NiPd₃Cu₂Sn₂ [No. 47]; MS1 (remark: doubtful: it includes the strain energy of another functional's geometry); excess enthalpy over a mechanical mixture of Pmmm Pd₂CuSn and Pmmm Ni₂CuSn: 8.227 meV atom⁻¹
Ni₇PdCu₄Sn₄ [No. 47]; optB86b-vdW (remark: doubtful: it includes the strain energy of another functional's geometry); excess enthalpy over a mechanical mixture of Pmmm Pd₂CuSn and Pmmm Ni₂CuSn: 11.40 meV atom⁻¹